Computed values

We ran r2SCAN+rVV10 on a single Au adatom on Si(100)-(2×1), with one H on each dimer atom (including any reaction with the surface) (remark: this method missed its lab check; it reacts with the surface, and a lower structure may well be missing) and found that its energy released on adsorbing a free atom from vacuum (positive if exothermic) is 2.39 eV.

We ran RPBE on rescaled r2SCAN geometries on H trapped at a vacancy of Al in ScAl in Pm-3m (H next to 1 Al and 4 Sc) (remark: not checked against measurements) and found that its interstitial H–vacancy binding energy without zero-point correction (positive = attractive) is 0.59 eV and its H–vacancy binding energy (relative to interstitial H, positive for attraction, with r2SCAN ZPE correction) is 0.58 eV.

We ran r2SCAN+rVV10 on the etch step (*O)SiF3 + HF(g) + H2O(g) → *OH + H2O(g) + SiF4(g) (HF breaking the last Si-O back bond, with H2O as the proton's relay; once the site has reacted with 2 HF) on SiO₂ (amorphous, free surface OH: 1.4 nm⁻²) (four-coordinate Si site, Si-F = 1.56/1.57/1.58 Å and Si-O = 1.59 Å in the initial state, 1.59 Å bond dissociates, 1.45 nm² periodic cell) (remark: one patch of a glass that a learned potential made; one site of one small amorphous model; the surface is metastable, as it has a lower form) and found that its new O-H bond length in the product is 0.96 Å.

We ran r2SCAN ΔSCF on r2SCAN+rVV10 geometries on a surface Si atom (bonded to 3 Co and 3 Si, and to O of the adsorbate; 0.1 Å below the adsorbate-free surface's top heavy atom) beside intact adsorbed iPrOH on pristine CoSi₂(111) terminated by a complete Si–Co–Si triple layer (surface coverage 0.91 nm⁻²) (remark: its lab check passed, but had no case like this) and found that its binding energy Eb of the silicon 2p3/2 level with respect to the Fermi energy after calibration to one experimental line is 99.67 eV, its EB(Si 2p3/2) − EB(substrate Si 2p3/2) is 0.29 eV, its initial-state component of the Si 2p3/2 binding energy shift with respect to the substrate line is 0.31 eV and its Si 2p3/2 XPS shift due to final-state effects, measured from the substrate's own peak is -0.02 eV.

When an O atom (bonded to 1 In, 1 Ga and 2 Zn; 3.74 Å from the defect) at interstitial H (charge -1; as a hydroxyl; nearest metals Ga at 2.4 Å, Zn at 2.5 Å, Ga at 2.7 Å, In at 2.9 Å and Zn at 3.0 Å) in low-density amorphous InGaZnO₄ (5.53 g/cm³) is calculated with LAK on r2SCAN geometries (remark: such values missed their lab check; a learned potential made the glass; metals trap two of the electrons, and in HSE06 such forms are almost never as stable as charge +1; includes a lasting rearrangement of the glass), the nuclear quadrupole coupling constant C_Q of ¹⁷O is -1.63 MHz.

When an O vacancy near the SiO₂/polar-GaN interfaces (SiO₂/GaN interface #1 (Ga-polar, (0001)), 0.7 Å on the amorphous SiO₂ side, bonded to 2Ga+1Si) is calculated with HISS (remark: one site in one model; one charge is only metastable; includes a wider rearrangement of the stack; the same calculation in HSE06 missed its lab check), the (-1/-2) charge transition level above the VBM of GaN is 4.37 eV.

We ran r2SCAN+rVV10 on isolated W atom on substrate-free 1H-WS₂ single layer with a same-side S vacancy pair on nearest-neighbour sites of the upper face (adsorption geometry, approach from the underside) (remark: this method missed its lab check) and found that its atom height above the monolayer mid-plane is -1.60 Å.

When an O atom (bonded to O, and to N of the surface) of intact adsorbed O2 on bare β-Si3N4(0001) (coverage 0.67 per nm²) is calculated with r2SCAN+rVV10 (remark: the surface is metastable, as it has a lower form; at best metastable, as a reacted form is lower), the length of the O–O bond is 1.49 Å, the bond length between adsorbate O and surface N is 1.39 Å and the height along the surface normal, measured from the adsorbate-free slab's topmost heavy atom is 0.8 Å.

When ligand dissociation (Al(N(CH₃)₂)3Br* → Al(N(CH₃)₂)2Br* + N(CH₃)₂*) on the Al termination of Al₃Ti(110) is calculated with r2SCAN+rVV10//rev-vdW-DF2 (remark: the same calculation in rev-vdW-DF2 missed its lab check), the forward barrier Ea,fwd, referenced to the adsorbed reactant is 0.48 eV.

When the reaction Ni(CH2CHCH2)Cp(g) + 4 SiH3Cl(g) → NiSi2(s) + CpH(g) + CH3CHCH2(g) + 2 SiCl2(g) + 5 H2(g) is calculated with ωB97M-V with measured sublimation enthalpies and rev-vdW-DF2's formation energy of the solid (remark: this method missed its lab check), the enthalpy change of the reaction at 298 K is -0.17 eV.

When thermal ALD of TiSi2 on Si-terminated C54-TiSi2(111) from Ti(N(CH3)2)3Cp, then SiH3N(CH3)2 (doses: 10 Pa for 2 s then 100 Pa for 10 s, with 5 s purges) is calculated with a mean-field microkinetic model on optB88-vdW//rev-vdW-DF2 (worse than guessing on published processes) (remark: this model missed its lab check; the model has no sink for the precursor's carbon, so any that stays limits growth; saturation is unsure, as dense layers rebuild the surface; no growth of TiSi2, with solid SiC favoured; that may be false, as this functional puts deposition too far uphill; not yet steady), the net Si gain per ALD cycle at a substrate temperature of 400 °C is 0.00 atoms/nm² and the net Ti gain per ALD cycle at a substrate temperature of 400 °C is 0.00 atoms/nm².

We ran rev-vdW-DF2 on the surface reaction CH₂CHCH_ads → CHCHCH_ads + H_ads on RhAl(110), Al/Rh termination (remark: this method missed its lab check) and found that its forward barrier Ea,fwd, referenced to the adsorbed reactant is 0.56 eV.

We ran r2SCAN+rVV10 on wurtzite ZnO with Mg on 16.7% of the cation sites ((0001) film at +1% biaxial strain, one quasi-random Zn40Mg8O48 cell) (remark: this method missed its lab check) and found that its ordinary component of the high-frequency dielectric tensor, E ⊥ c is 3.99 and its high-frequency dielectric constant parallel to the c axis is 4.03.

When a surface Hf atom (bonded to 4 O and 2 F, and to O of the adsorbate; 0.9 Å below the adsorbate-free surface's top heavy atom) beside intact adsorbed MoO2Cl2 on (001) facet of monoclinic-phase HfO₂, fluorinated to 7.6 bridging F per nm² (surface coverage 0.95 nm⁻²) is calculated with r2SCAN+rVV10 (remark: one of several forms of this termination; the surface is metastable, as it has a lower form; partly dissociated, with a bond stretched by over 18%), the length of the shortest hafnium–oxygen bond is 1.93 Å, the longest Hf–O bond length is 2.32 Å, the length of the shortest hafnium–fluorine bond is 2.09 Å, the longest Hf–F bond length is 2.16 Å and the hafnium–oxygen bond distance to the adsorbate is 2.21 Å.

When the vacancy-vacancy pair (VO–VZr) in baddeleyite (ZrO₂) (charge -1, spin 1/2, on the O site with 3 Zr at a mean 2.09 Å, about C1 symmetry, nucleus: O with 3 Zr at 2.06 to 2.17 Å, 2.6 Å from the atom with the most spin) is calculated with HSE06 hybrid DFT (remark: this charge is never the stable one), the ¹⁷O principal hyperfine coupling constant (smallest in magnitude) is -3.75 MHz, the ¹⁷O A-tensor eigenvalue of intermediate magnitude is -4.01 MHz, the ¹⁷O principal hyperfine coupling constant (largest in magnitude) is -26.8 MHz and the core spin-polarisation contribution to A_iso(¹⁷O) is 6.21 MHz.

We ran r2SCAN on PBEsol geometries on randomly placed P atoms on Ta sites in Ta in Im-3m (3.0 per 100 lattice sites) and found that its approximate relative contribution of tantalum to the PDOS at EF is 100 % and its approximate relative contribution of phosphorus to the PDOS at EF is 0.0 %.

When Ti on Ga's site in zinc-blende GaP in F-43m is calculated with r2SCAN meta-GGA, the Ti–P nearest-neighbour bond length for charge +1 is 2.40 Å, the Ti off-site displacement, q = +1 is 0.09 Å, the Ti–P nearest-neighbour bond length for charge 0 is 2.41 Å, the Ti off-site displacement, q = 0 is 0.08 Å, the Ti–P nearest-neighbour bond length for charge -1 is 2.41 Å and the Ti off-site displacement, q = -1 is 0.03 Å.

When one Ar atom in amorphous Si₃₆N₂₂C₂₈H₅₄ (SiCN:H, [H] = 39 at.%) (most favorable site in one cell, center to nearest glass atom 2.74 Å before insertion, shortest contact after insertion 2.75 Å for Ar–H) is calculated with PBE0-D3(BJ) on r2SCAN+rVV10 geometries (remark: not checked against measurements; the glass is a bond-switching model), the incorporation energy E_inc (free-gas reference, negative means bound) is -0.21 eV.

When the CCHCHCC adsorbate on the mixed molybdenum/nitrogen termination of beta-Mo₂N(001) is calculated with optB88-vdW//rev-vdW-DF2 (remark: the same calculation in rev-vdW-DF2 missed its lab check), the formation energy ΔEf with respect to gaseous CH₄ and H₂ is 5.29 eV.

When gaseous IrF4 (10 Pa in a N₂ background of 100 Pa) is calculated with unimolecular rate theory on PBE0-D3(BJ) (remark: the same calculation in ωB97M-V missed its lab check on main-group rates), the upper bound on the total one-step unimolecular decomposition rate constant, as log10(k/s⁻¹), at 100 °C is -36.5, the upper bound on the total one-step unimolecular decomposition rate constant, as log10(k/s⁻¹), at 200 °C is -25.6, the upper bound on the total one-step unimolecular decomposition rate constant, as log10(k/s⁻¹), at 300 °C is -18.7 and the upper bound on the total one-step unimolecular decomposition rate constant, as log10(k/s⁻¹), at 400 °C is -13.9.

When substitutional fluorine on the oxygen site (FO) in beta-Ga₂O₃ (1 × 10²⁰ defects per cm³ in charge state +1, on the three-coordinate oxygen site next to two octahedrally coordinated gallium atoms, excluding scattering by free carriers) is calculated with PBEsol (partly with r2SCAN force constants) + T-matrix and Boltzmann transport (remark: the same calculation in r2SCAN missed its lab check on dopants that give free carriers; the defect's scattering is probably a little low), the mode-averaged phonon-defect scattering rate at 1.5 THz with only the interatomic force constants (IFCs) perturbed is 0.62 ns⁻¹, the mode-averaged phonon-defect scattering rate at 2 THz with only the interatomic force constants (IFCs) perturbed is 2.7 ns⁻¹, the mode-averaged phonon-defect scattering rate at 3 THz with only the interatomic force constants (IFCs) perturbed is 18 ns⁻¹, the mode-averaged phonon-defect scattering rate at 4 THz with only the interatomic force constants (IFCs) perturbed is 28 ns⁻¹ and the mode-averaged phonon-defect scattering rate at 6 THz with only the interatomic force constants (IFCs) perturbed is 43 ns⁻¹.

We ran r2SCAN+rVV10 on Te_int inside the layer in free-standing GaTe monolayer (remark: the same atoms are lower as another defect; such values missed their lab check) and found that its (+1/0) CTL above the VBM is -0.15 eV, its (+1/0) CTL below the CBM is 2.00 eV, its (+1/0) charge transition level relative to the vacuum level is -5.69 eV, its (0/−2) CTL above the VBM is 2.05 eV, its (0/−2) CTL below the CBM is -0.20 eV and its (0/-2) charge transition level relative to the vacuum level is -3.49 eV.

We ran HSE06 on r2SCAN geometries on an O atom (bonded to 1 In and 2 Ga; 2.55 Å from the defect) at interstitial H (charge -1; as H on metal; nearest metals Ga at 1.8 Å, Zn at 1.9 Å, In at 2.0 Å, Ga at 3.3 Å and Zn at 3.7 Å) in amorphous In-Ga-Zn-O (In:Ga:Zn = 2:2:1) (remark: such values missed their lab check; a learned potential made the glass; usually not the lowest form at this charge) and found that its nuclear quadrupole coupling constant C_Q of ¹⁷O is 3.86 MHz.

When gaseous CdF⁻ (singlet, anion of: cadmium monofluoride) is calculated with ωB97X-D3(BJ), the Hirshfeld charge on Cd is -0.39 e and the Hirshfeld charge on F is -0.61 e.